Relaxed structures from a DFT study of these cases:
- trichloro(cyclopentadienyl)hafnium adsorbed on a full inhibitor layer of acetic acid (bound by AcOH → C2H3O2* + ½ H2; 6.7 per nm²) on bare Cu(111)
- the reaction [C2H3O2]* + HfCpCl3 → Cl* + [C2H3O2]Hf(C5H5)Cl2* (HfCpCl3 = trichloro(cyclopentadienyl)hafnium) at a full inhibitor layer of acetic acid (bound by AcOH → C2H3O2* + ½ H2; 6.7 per nm²) on bare Cu(111)
- the reaction HfCpCl3 → Hf(C5H5)Cl2* + Cl* (HfCpCl3 = trichloro(cyclopentadienyl)hafnium) at a full inhibitor layer of acetic acid (bound by AcOH → C2H3O2* + ½ H2; 6.7 per nm²) on bare Cu(111)
- trichloro(cyclopentadienyl)hafnium adsorbed on a full inhibitor layer of acetic acid (bound by AcOH → C2H3O2* + ½ H2; 6.7 per nm²), less one molecule per cell, on bare Cu(111)
- the reaction HfCpCl3 → Hf(C5H5)Cl2* + Cl* (HfCpCl3 = trichloro(cyclopentadienyl)hafnium) at a full inhibitor layer of acetic acid (bound by AcOH → C2H3O2* + ½ H2; 6.7 per nm²), less one molecule per cell, on bare Cu(111)

They can include metastable forms and reference structures, such as a clean host or a free molecule. Learned potentials proposed many of the starting structures, and made any amorphous part.

A slab (C18Cu108H27O18), relaxed in r2SCAN+rVV10 with the first 54 atoms held:
171
Lattice="13.0813 0 0 -6.5407 11.3288 0 0 0 25" pbc="T T F"
Cu 2.907 0 6
Cu 7.267 0 6
Cu 11.628 0 6
Cu 0.727 1.259 6
Cu 5.087 1.259 6
Cu 9.448 1.259 6
Cu -1.454 2.518 6
Cu 2.907 2.518 6
Cu 7.267 2.518 6
Cu 0.727 3.776 6
Cu 5.087 3.776 6
Cu 9.448 3.776 6
Cu -1.454 5.035 6
Cu 2.907 5.035 6
Cu 7.267 5.035 6
Cu -3.634 6.294 6
Cu 0.727 6.294 6
Cu 5.087 6.294 6
Cu -1.454 7.553 6
Cu 2.907 7.553 6
Cu 7.267 7.553 6
Cu -3.634 8.811 6
Cu 0.727 8.811 6
Cu 5.087 8.811 6
Cu -5.814 10.07 6
Cu -1.453 10.07 6
Cu 2.907 10.07 6
Cu 1.454 0 8.056
Cu 5.814 0 8.056
Cu 10.174 0 8.056
Cu -0.727 1.259 8.056
Cu 3.634 1.259 8.056
Cu 7.994 1.259 8.056
Cu 1.454 2.518 8.056
Cu 5.814 2.518 8.056
Cu 10.174 2.518 8.056
Cu -0.727 3.776 8.056
Cu 3.634 3.776 8.056
Cu 7.994 3.776 8.056
Cu -2.907 5.035 8.056
Cu 1.454 5.035 8.056
Cu 5.814 5.035 8.056
Cu -0.727 6.294 8.056
Cu 3.634 6.294 8.056
Cu 7.994 6.294 8.056
Cu -2.907 7.553 8.056
Cu 1.454 7.553 8.056
Cu 5.814 7.553 8.056
Cu -5.087 8.811 8.056
Cu -0.727 8.811 8.056
Cu 3.634 8.811 8.056
Cu -2.907 10.07 8.056
Cu 1.454 10.07 8.056
Cu 5.814 10.07 8.056
Cu 4.345 0.001 10.092
Cu 6.53 1.242 10.073
Cu 10.905 1.245 10.132
Cu -0.004 2.484 10.099
Cu 4.348 2.508 10.132
Cu 8.729 2.508 10.064
Cu 6.531 3.744 10.084
Cu -2.173 3.765 10.127
Cu 2.196 3.761 10.102
Cu -0.001 5.019 10.073
Cu 4.34 5.029 10.137
Cu 8.708 5.015 10.119
Cu -2.198 6.279 10.135
Cu 6.516 6.264 10.077
Cu -0.025 7.535 10.136
Cu 4.332 7.54 10.128
Cu 8.725 7.529 10.086
Cu -2.21 8.785 10.138
Cu 2.151 8.776 10.091
Cu 6.545 8.797 10.058
Cu -0.032 10.036 10.104
Cu -4.37 10.061 10.148
Cu 4.363 10.056 10.075
Cu 2.176 11.316 10.069
Cu 6.529 11.322 10.143
Cu 2.172 1.247 10.178
Cu 2.171 6.283 10.164
Cu 0.75 3.729 12.032
Cu 7.249 7.492 12.02
Cu 2.892 10.056 12.034
Cu 9.418 1.19 12.109
Cu 5.148 1.274 12.111
Cu 7.287 2.464 12.068
Cu 5.108 3.769 12.137
Cu 9.475 3.77 12.127
Cu -1.436 5.01 12.135
Cu 7.239 4.988 12.107
Cu 0.711 6.258 12.137
Cu 5.096 8.796 12.06
Cu -1.49 10.053 12.111
Cu 7.246 10.05 12.143
Cu 0.733 11.283 12.064
Cu 0.739 1.22 12.228
Cu -1.428 2.506 12.159
Cu 2.939 2.51 12.199
Cu 2.899 5.034 12.201
Cu 9.403 6.224 12.175
Cu 5.072 6.325 12.158
Cu -1.508 7.555 12.187
Cu 2.88 7.583 12.217
Cu -3.713 8.748 12.173
Cu 0.69 8.808 12.165
Cu -3.612 11.303 12.189
Cu 5.015 11.315 12.178
O 8.773 2.465 13.555
O 6.17 9.232 13.784
O 6.268 4.32 13.871
O -0.305 5.509 13.856
O -2.402 10.711 13.865
O 5.514 1.131 14.074
O -1.321 2.551 14.118
O 8.99 6.271 14.128
O 5.385 6.358 14.146
O 2.916 8.142 14.142
O -4.122 8.516 14.088
O 0.877 9.082 14.108
O 0.524 1.275 14.202
O 3.052 2.673 14.16
O 2.72 4.893 14.166
O -1.42 7.416 14.196
O 4.739 10.9 14.171
C 4.907 0.147 14.554
C 5.811 5.275 14.6
C -0.794 6.425 14.616
C 5.456 9.956 14.568
C -0.445 1.878 14.735
C 2.814 3.768 14.735
C -4.146 7.411 14.684
C 1.944 8.735 14.693
C 8.752 2.135 14.853
O 8.549 1 15.226
H 8.506 4.181 15.408
H 10.105 3.521 15.66
C 9.039 3.298 15.755
C 5.536 9.605 16.02
C -1.47 11.136 16.002
C 5.816 5.049 16.084
C -0.561 6.25 16.087
H 5.331 8.538 16.119
C 2.058 9.095 16.147
H -1.367 10.054 16.096
C -0.615 1.785 16.229
C 2.583 3.727 16.224
C -4.281 7.445 16.183
H 2.343 10.15 16.193
H 5.587 4.006 16.301
H 0.514 6.179 16.262
H 5.935 0.319 16.417
H 11.524 1.27 16.425
H 1.525 3.508 16.385
H -1.006 5.306 16.409
H 7.742 7.563 16.428
H 6.56 9.785 16.356
H 4.162 0.107 16.53
H 6.821 5.249 16.461
H 5.114 5.72 16.574
H 9.164 6.52 16.628
H -3.748 8.306 16.583
H 2.808 8.485 16.644
H 1.089 8.998 16.634
H 4.838 10.189 16.613
H 0.211 1.247 16.69
H -0.699 2.785 16.657
H 3.162 2.926 16.681
H 2.809 4.687 16.682
H -0.985 7.076 16.653
H 8.796 3.053 16.787

A slab (C23Cl3Cu108H32HfO18), relaxed in r2SCAN+rVV10 with the first 54 atoms held:
185
Lattice="13.0813 0 0 -6.5407 11.3288 0 0 0 30" pbc="T T F"
Cu 2.907 0 6
Cu 7.267 0 6
Cu 11.628 0 6
Cu 0.727 1.259 6
Cu 5.087 1.259 6
Cu 9.448 1.259 6
Cu -1.454 2.518 6
Cu 2.907 2.518 6
Cu 7.267 2.518 6
Cu 0.727 3.776 6
Cu 5.087 3.776 6
Cu 9.448 3.776 6
Cu -1.454 5.035 6
Cu 2.907 5.035 6
Cu 7.267 5.035 6
Cu -3.634 6.294 6
Cu 0.727 6.294 6
Cu 5.087 6.294 6
Cu -1.454 7.553 6
Cu 2.907 7.553 6
Cu 7.267 7.553 6
Cu -3.634 8.811 6
Cu 0.727 8.811 6
Cu 5.087 8.811 6
Cu -5.814 10.07 6
Cu -1.453 10.07 6
Cu 2.907 10.07 6
Cu 1.454 0 8.056
Cu 5.814 0 8.056
Cu 10.174 0 8.056
Cu -0.727 1.259 8.056
Cu 3.634 1.259 8.056
Cu 7.994 1.259 8.056
Cu 1.454 2.518 8.056
Cu 5.814 2.518 8.056
Cu 10.174 2.518 8.056
Cu -0.727 3.776 8.056
Cu 3.634 3.776 8.056
Cu 7.994 3.776 8.056
Cu -2.907 5.035 8.056
Cu 1.454 5.035 8.056
Cu 5.814 5.035 8.056
Cu -0.727 6.294 8.056
Cu 3.634 6.294 8.056
Cu 7.994 6.294 8.056
Cu -2.907 7.553 8.056
Cu 1.454 7.553 8.056
Cu 5.814 7.553 8.056
Cu -5.087 8.811 8.056
Cu -0.727 8.811 8.056
Cu 3.634 8.811 8.056
Cu -2.907 10.07 8.056
Cu 1.454 10.07 8.056
Cu 5.814 10.07 8.056
Cu 2.174 1.245 10.148
Cu 6.517 1.249 10.087
Cu 10.908 1.236 10.068
Cu 0.02 2.501 10.123
Cu 4.344 2.492 10.14
Cu 8.727 2.49 10.091
Cu 2.162 3.735 10.09
Cu 6.543 3.749 10.081
Cu 10.886 3.784 10.1
Cu -0.008 5.026 10.142
Cu 4.364 5.006 10.07
Cu 8.692 5.011 10.095
Cu -2.173 6.294 10.096
Cu 2.16 6.264 10.053
Cu 6.522 6.283 10.117
Cu -0.009 7.55 10.129
Cu 4.352 7.533 10.088
Cu 8.696 7.552 10.091
Cu 2.169 8.816 10.1
Cu -0.03 10.039 10.104
Cu 4.368 10.05 10.1
Cu -2.219 11.304 10.124
Cu 2.174 11.312 10.073
Cu -2.206 8.79 10.167
Cu 6.54 8.789 10.151
Cu -4.39 10.047 10.173
Cu 6.544 11.307 10.166
Cu 11.62 2.519 12.045
Cu 2.915 4.99 12.015
Cu 9.432 6.25 12.033
Cu 2.874 7.515 12.034
Cu 0.74 11.326 12.048
Cu 11.62 0.013 12.143
Cu 9.454 1.247 12.088
Cu 7.275 2.44 12.108
Cu 5.133 3.723 12.109
Cu 9.452 3.779 12.13
Cu 7.249 4.996 12.128
Cu 0.744 6.299 12.135
Cu 5.012 6.263 12.114
Cu 5.02 8.759 12.115
Cu 2.891 10.066 12.126
Cu 5.095 1.245 12.153
Cu 0.695 1.27 12.209
Cu 2.942 2.527 12.198
Cu 0.724 3.781 12.181
Cu -1.486 5.011 12.16
Cu -1.441 7.527 12.189
Cu 7.242 7.46 12.18
Cu -3.672 8.745 12.188
Cu 0.723 8.869 12.177
Cu -1.484 10.034 12.16
Cu -3.679 11.307 12.172
Cu 7.182 10.009 12.26
O 8.513 2.983 13.769
O 1.923 6.862 13.793
O -1.032 11.278 13.779
O 6.12 4.305 13.86
Cl 10.162 0.22 14.034
O 2.728 0.069 14.108
O 3.104 3.115 14.112
O 1.095 4.116 14.09
O -1.523 5.109 14.12
O 4.676 5.992 14.072
O -1.087 7.304 14.129
O -3.769 8.368 14.114
O 4.837 8.747 14.057
O 0.81 1.228 14.171
O 7.495 7.064 14.151
O 1.28 8.967 14.166
O 6.771 9.859 14.222
C 1.811 7.895 14.546
C 5.406 5.107 14.564
C 1.763 0.611 14.72
C 2.122 3.686 14.678
C -1.218 6.187 14.7
C 8.441 7.685 14.714
C 5.743 9.322 14.719
C 8.418 3.152 15.017
C -1.187 11.241 15.042
H 9.109 5.142 15.065
H -2.362 9.478 15.083
H 10.252 3.944 15.612
O 7.707 2.385 15.722
C 9.2 4.235 15.661
H -0.729 9.293 15.673
C -1.592 9.963 15.679
O 5.571 0.937 15.753
H 3.234 7.093 15.873
C 2.37 7.753 15.927
C 5.471 4.929 16.043
H 1.397 10.426 15.973
C 1.803 0.522 16.216
C 2.182 3.884 16.168
C -0.959 6.118 16.181
C 8.559 7.614 16.214
C 5.554 9.371 16.211
H 5.095 3.933 16.29
H -0.032 5.56 16.324
H 2.651 8.715 16.342
H 2.349 4.945 16.364
H 6.506 4.975 16.374
H 4.63 9.911 16.423
H -3.503 7.339 16.49
H -4.624 10.804 16.497
H 2.687 1.042 16.59
H 2.98 3.307 16.626
H 1.224 3.607 16.606
H 4.881 5.674 16.571
H 7.849 6.914 16.645
H -0.864 7.112 16.614
H 1.614 7.304 16.576
H 5.438 8.357 16.595
H -4.704 8.611 16.62
H 0.904 0.938 16.666
H 8.891 4.39 16.692
H -1.749 5.563 16.686
H 6.382 9.87 16.706
H -1.941 10.143 16.694
H 9.762 0.86 16.793
C 1.474 10.828 16.975
C 8.984 0.437 17.41
Hf 6.763 1.57 17.371
H -0.25 9.918 18.064
C 0.607 10.571 18.066
Cl 4.642 1.567 18.528
Cl 7.317 3.594 18.59
C 8.707 0.767 18.754
C 7.568 0.035 19.16
H 9.237 1.49 19.352
H 7.08 0.1 20.12

A slab (C23Cl3Cu108H32HfO18), relaxed in r2SCAN+rVV10 with the first 54 atoms held:
185
Lattice="13.0813 0 0 -6.5407 11.3288 0 0 0 30" pbc="T T F"
Cu 2.907 0 6
Cu 7.267 0 6
Cu 11.628 0 6
Cu 0.727 1.259 6
Cu 5.087 1.259 6
Cu 9.448 1.259 6
Cu -1.454 2.518 6
Cu 2.907 2.518 6
Cu 7.267 2.518 6
Cu 0.727 3.776 6
Cu 5.087 3.776 6
Cu 9.448 3.776 6
Cu -1.454 5.035 6
Cu 2.907 5.035 6
Cu 7.267 5.035 6
Cu -3.634 6.294 6
Cu 0.727 6.294 6
Cu 5.087 6.294 6
Cu -1.454 7.553 6
Cu 2.907 7.553 6
Cu 7.267 7.553 6
Cu -3.634 8.811 6
Cu 0.727 8.811 6
Cu 5.087 8.811 6
Cu -5.814 10.07 6
Cu -1.453 10.07 6
Cu 2.907 10.07 6
Cu 1.454 0 8.056
Cu 5.814 0 8.056
Cu 10.174 0 8.056
Cu -0.727 1.259 8.056
Cu 3.634 1.259 8.056
Cu 7.994 1.259 8.056
Cu 1.454 2.518 8.056
Cu 5.814 2.518 8.056
Cu 10.174 2.518 8.056
Cu -0.727 3.776 8.056
Cu 3.634 3.776 8.056
Cu 7.994 3.776 8.056
Cu -2.907 5.035 8.056
Cu 1.454 5.035 8.056
Cu 5.814 5.035 8.056
Cu -0.727 6.294 8.056
Cu 3.634 6.294 8.056
Cu 7.994 6.294 8.056
Cu -2.907 7.553 8.056
Cu 1.454 7.553 8.056
Cu 5.814 7.553 8.056
Cu -5.087 8.811 8.056
Cu -0.727 8.811 8.056
Cu 3.634 8.811 8.056
Cu -2.907 10.07 8.056
Cu 1.454 10.07 8.056
Cu 5.814 10.07 8.056
Cu 10.895 1.226 10.063
Cu 2.173 1.253 10.117
Cu 6.53 1.257 10.094
Cu -0.017 2.48 10.094
Cu 4.349 2.504 10.106
Cu 8.716 2.494 10.086
Cu 10.889 3.744 10.092
Cu 2.158 3.756 10.086
Cu 6.54 3.783 10.122
Cu 0.006 5.038 10.074
Cu 4.355 5.019 10.12
Cu 8.717 5.04 10.098
Cu -2.169 6.271 10.083
Cu 2.169 6.269 10.134
Cu 6.518 6.291 10.093
Cu 4.351 7.539 10.136
Cu 8.718 7.55 10.107
Cu -2.195 8.802 10.128
Cu 2.165 8.773 10.09
Cu 6.535 8.793 10.142
Cu -0.008 10.043 10.109
Cu 4.362 10.039 10.088
Cu -2.199 11.313 10.108
Cu 2.156 11.309 10.086
Cu 6.544 11.305 10.138
Cu -0.006 7.546 10.154
Cu -4.377 10.065 10.16
Cu 7.286 0.011 12.11
Cu 9.416 1.195 12.098
Cu 5.093 1.275 12.103
Cu 11.568 2.438 12.104
Cu 2.894 2.541 12.131
Cu 7.282 2.495 12.123
Cu 0.676 3.735 12.058
Cu 9.454 3.773 12.089
Cu -1.454 4.961 12.073
Cu 2.868 4.995 12.126
Cu 7.282 5.076 12.122
Cu -3.564 6.274 12.098
Cu 5.057 6.255 12.145
Cu -1.457 7.53 12.149
Cu 2.88 7.515 12.138
Cu 7.282 7.529 12.123
Cu -1.478 10.024 12.131
Cu 2.87 10.039 12.051
Cu 5.06 11.287 12.103
Cu 2.909 0.038 12.16
Cu 0.711 1.254 12.163
Cu 5.143 3.726 12.15
Cu 0.688 6.275 12.184
Cu -3.654 8.832 12.177
Cu 0.723 8.82 12.2
Cu 5.048 8.798 12.173
Cu 7.234 10.039 12.22
O -0.74 11.239 13.681
O 8.344 3.368 13.788
O -0.554 4.119 13.784
O 2.835 3.835 13.89
O 7.449 6.259 13.914
O -2.474 6.79 13.918
Cl 10.757 1.094 14.028
O 2.924 0.459 14.085
O 0.907 1.442 14.122
O 5.026 3.472 14.146
O 5.225 6.264 14.12
O 2.759 7.459 14.071
O 4.908 9.189 14.105
O 0.472 6.05 14.2
O -3.648 8.67 14.17
O 1.106 8.971 14.165
O 7 9.978 14.191
C 3.903 3.783 14.604
C 0.006 4.959 14.579
C 6.368 6.327 14.612
C -3.068 7.671 14.639
C 1.907 0.928 14.686
C 1.927 8.157 14.695
C 5.899 9.672 14.722
H 10.058 4.99 14.915
C 8.556 3.5 15.021
C -0.687 11.259 14.959
H 10.64 3.387 15.256
H -0.955 9.223 15.3
H -2.42 10.203 15.428
O 6.461 0.86 15.549
C 9.836 4.089 15.488
C -1.361 10.159 15.688
O 7.692 3.147 15.881
C 3.762 4.165 16.044
C 0.069 4.579 16.028
H 2.408 10.999 16.032
H 0.162 3.497 16.114
H 3.522 5.231 16.051
C 6.52 6.506 16.091
C -3.039 7.468 16.127
C 1.935 0.851 16.184
C 1.919 8.03 16.193
C 5.731 9.927 16.196
H 7.17 7.361 16.281
H 5.403 10.964 16.314
H -3.705 6.643 16.381
H -2.033 7.191 16.444
H 2.935 3.629 16.508
H -0.86 4.885 16.514
H 0.897 5.084 16.52
H 6.991 5.622 16.528
H 2.266 7.041 16.482
H -4.544 11.126 16.462
H 1.046 1.293 16.625
H 2.837 1.325 16.572
H 4.68 4.001 16.603
H 9.801 4.292 16.557
H 5.553 6.66 16.563
H 0.922 8.214 16.591
H -3.369 8.363 16.648
H 2.604 8.766 16.618
H 4.967 9.275 16.615
H 6.673 9.807 16.727
H -1.23 10.241 16.762
H 10.228 1.845 16.884
C 8.859 0.103 17.019
Hf 7.086 1.832 17.324
C 9.523 1.269 17.463
H 0.805 10.146 18.031
C 1.472 10.992 18.064
Cl 4.956 1.151 18.223
Cl 6.856 3.853 18.649
C 9.089 1.551 18.78
C 8.154 0.558 19.152
H 9.385 2.394 19.383
H 7.608 0.516 20.082

A slab (C18Cu108H27O18), relaxed in r2SCAN+rVV10 with the first 54 atoms held:
171
Lattice="13.0813 0 0 -6.5407 11.3288 0 0 0 25" pbc="T T F"
Cu 2.907 0 6
Cu 7.267 0 6
Cu 11.628 0 6
Cu 0.727 1.259 6
Cu 5.087 1.259 6
Cu 9.448 1.259 6
Cu -1.454 2.518 6
Cu 2.907 2.518 6
Cu 7.267 2.518 6
Cu 0.727 3.776 6
Cu 5.087 3.776 6
Cu 9.448 3.776 6
Cu -1.454 5.035 6
Cu 2.907 5.035 6
Cu 7.267 5.035 6
Cu -3.634 6.294 6
Cu 0.727 6.294 6
Cu 5.087 6.294 6
Cu -1.454 7.553 6
Cu 2.907 7.553 6
Cu 7.267 7.553 6
Cu -3.634 8.811 6
Cu 0.727 8.811 6
Cu 5.087 8.811 6
Cu -5.814 10.07 6
Cu -1.453 10.07 6
Cu 2.907 10.07 6
Cu 1.454 0 8.056
Cu 5.814 0 8.056
Cu 10.174 0 8.056
Cu -0.727 1.259 8.056
Cu 3.634 1.259 8.056
Cu 7.994 1.259 8.056
Cu 1.454 2.518 8.056
Cu 5.814 2.518 8.056
Cu 10.174 2.518 8.056
Cu -0.727 3.776 8.056
Cu 3.634 3.776 8.056
Cu 7.994 3.776 8.056
Cu -2.907 5.035 8.056
Cu 1.454 5.035 8.056
Cu 5.814 5.035 8.056
Cu -0.727 6.294 8.056
Cu 3.634 6.294 8.056
Cu 7.994 6.294 8.056
Cu -2.907 7.553 8.056
Cu 1.454 7.553 8.056
Cu 5.814 7.553 8.056
Cu -5.087 8.811 8.056
Cu -0.727 8.811 8.056
Cu 3.634 8.811 8.056
Cu -2.907 10.07 8.056
Cu 1.454 10.07 8.056
Cu 5.814 10.07 8.056
Cu 10.907 1.211 10.064
Cu 2.169 1.257 10.121
Cu 6.529 1.261 10.098
Cu 0.006 2.491 10.08
Cu 4.348 2.502 10.104
Cu 8.706 2.509 10.062
Cu 2.161 3.771 10.095
Cu 6.534 3.773 10.113
Cu 10.884 3.76 10.076
Cu 0.006 5.041 10.081
Cu 4.36 5.029 10.129
Cu 8.711 5.042 10.112
Cu -2.179 6.266 10.085
Cu 6.533 6.276 10.135
Cu -0.007 7.537 10.139
Cu 4.351 7.536 10.146
Cu 8.714 7.55 10.129
Cu -2.191 8.801 10.119
Cu 2.164 8.773 10.095
Cu 6.547 8.789 10.141
Cu -0.017 10.046 10.104
Cu 4.355 10.034 10.064
Cu -2.205 11.316 10.109
Cu 2.145 11.304 10.076
Cu 6.549 11.303 10.141
Cu 2.179 6.281 10.161
Cu -4.374 10.064 10.163
Cu 9.448 1.217 12.047
Cu 11.572 2.428 12.041
Cu 2.855 10.067 12.041
Cu 7.314 0.017 12.122
Cu 5.081 1.291 12.112
Cu 7.304 2.47 12.13
Cu 2.874 2.554 12.126
Cu 0.671 3.742 12.075
Cu 5.129 3.737 12.125
Cu 9.498 3.721 12.097
Cu -1.452 4.956 12.078
Cu -3.593 6.259 12.12
Cu -1.466 7.501 12.126
Cu 5.055 8.819 12.121
Cu -1.493 10.017 12.128
Cu 5.029 11.312 12.117
Cu 2.881 0.062 12.166
Cu 0.666 1.264 12.179
Cu 2.878 5.017 12.152
Cu 7.273 5.046 12.168
Cu 0.71 6.279 12.191
Cu 5.073 6.278 12.181
Cu 7.285 7.518 12.173
Cu 2.892 7.556 12.202
Cu -3.631 8.845 12.178
Cu 0.696 8.804 12.153
Cu 7.264 10.041 12.226
O -0.732 11.293 13.527
O 8.121 3.792 13.576
O -0.566 4.172 13.805
O 4.792 10.121 13.814
O 2.847 3.875 13.914
O -2.583 6.703 13.883
O 2.865 0.553 14.081
O 5.035 3.443 14.093
O 5.213 6.36 14.138
O 7.326 7.098 14.104
O 2.815 7.876 14.147
O 0.83 8.921 14.105
O 0.804 1.438 14.16
O 0.567 6.053 14.201
O -3.36 8.785 14.156
O 6.976 9.985 14.25
C 3.933 3.763 14.593
C 0.003 5.013 14.594
C -3.004 7.679 14.612
C 5.797 10.132 14.621
C 1.846 0.981 14.7
C 6.258 6.781 14.705
C 1.83 8.425 14.703
C 6.261 0.118 14.778
H 9.429 1.866 14.802
H 10.463 3.301 14.841
C 8.372 3.72 14.898
O 7.294 0.713 15.005
C 9.55 2.855 15.249
H -2.189 10.969 15.589
O 7.718 4.334 15.707
H -0.959 9.728 15.763
C -1.138 10.803 15.821
C 3.86 4.084 16.054
C -0.042 4.679 16.053
H 3.819 5.174 16.121
C -3.035 7.433 16.089
C 5.464 10.377 16.062
H 11.757 0.109 16.163
C 1.911 0.909 16.202
H 0.304 3.653 16.181
C 6.219 6.942 16.199
C 1.827 8.535 16.203
H 9.629 2.762 16.331
H -3.68 6.571 16.279
H 4.579 9.806 16.338
H -1.079 4.716 16.393
H -2.03 7.179 16.433
H 2.946 3.688 16.494
H 5.221 7.246 16.511
H 6.963 7.668 16.519
H 1.825 9.592 16.479
H -4.61 11.181 16.476
H 2.84 1.353 16.559
H 4.748 3.727 16.572
H 0.568 5.368 16.634
H 6.455 5.975 16.644
H 2.69 8.033 16.634
H 0.907 8.094 16.59
H -3.403 8.307 16.62
H 1.054 1.391 16.666
H 6.301 10.138 16.712
H -0.868 11.169 16.81
